Computed values

orthorhombic TaWMo$_4$ (space group Cmmm, orthorhombic); PET-OMat-S (machine-learned potential); heat of formation: -0.1 eV per atom
orthorhombic GeSi$_9$ (space group Imm2, orthorhombic); LDA; heat of formation: 0.0 eV per atom
hexagonal Ta$_2$Si (ditantalum silicide) (space group P6$_3$/mmc, hexagonal); LDA; heat of formation: -0.3 eV per atom; vs measured: Ta2Si (I4/mcm): formation enthalpy = -29.3 kcal/mol (298 K)
BaAl2C2 (space group P-3m1); r²SCAN+SOC; heat of formation: -0.1 eV per atom
rhombohedral WTa$_2$VC$_3$ (space group R3m, rhombohedral); HSE06; heat of formation: -0.5 eV per atom
tetragonal MgPbP$_2$ (space group I$\bar{4}$2d, tetragonal); HSE06 (remark: doubtful: it includes the strain energy of another functional's geometry); heat of formation: -0.2 eV per atom
tetragonal B$_7$PSb$_6$ (space group I$\bar{4}$m2, tetragonal); HSE06 (remark: doubtful: it includes the strain energy of another functional's geometry); heat of formation: 0.3 eV per atom
monoclinic ScBiS$_2$ (space group C2/c, monoclinic); rMS-RPBEl (remark: doubtful: it includes the strain energy of another functional's geometry); heat of formation: -1.2 eV per atom
orthorhombic Zn$_2$Cd$_3$In$_2$S$_8$ (space group F222, orthorhombic); PBEsol+D3 (remark: doubtful: it includes the strain energy of another functional's geometry); heat of formation: -0.7 eV per atom
hexagonal SrCuP (space group P$\bar{6}$m2, hexagonal); MS-PBEl; heat of formation: -0.8 eV per atom
trigonal HfZrPtSe$_6$ (space group P3m1, trigonal); LDA (remark: doubtful: it includes the strain energy of another functional's geometry); heat of formation: -1.0 eV per atom
Sr2CuZn (space group R3m); optPBE-vdW; heat of formation: -0.2 eV per atom
trigonal NbSn$_3$S$_8$ (space group P$\bar{3}$m1, trigonal); PET-OMat-S (machine-learned potential) (remark: doubtful: it includes the strain energy of another functional's geometry); heat of formation: -0.5 eV per atom
tetragonal Ba$_2$Cd$_4$P$_2$SbAs (space group I4mm, tetragonal); PBEsol; heat of formation: -0.5 eV per atom
NaAl2S3I (space group Cm); r2SCAN; heat of formation: -1.3 eV per atom
monoclinic Ag$_2$HgZrSTe$_3$ (space group Cm, monoclinic); PET-OMAD-S (machine-learned potential); heat of formation: -0.3 eV per atom